DFT results

Calculations on the reaction Ru(PhEt)(Et-chd) → C16H21Ru* + H* (by C-H scission; Ru(PhEt)(Et-chd) = (1-ethyl-1,4-cyclohexadiene)(ethylbenzene)ruthenium) on TiN(111) surface with a full O monolayer at bulk-continuation N sites, one in three O present as O-H (0.93 nm² cell) with r²SCAN+rVV10 (remark: this method missed its lab check on barriers; crowded by its periodic images) yield an activation barrier relative to the adsorbed state of 3.26 eV and an apparent activation energy relative to the separated reactants of 1.86 eV.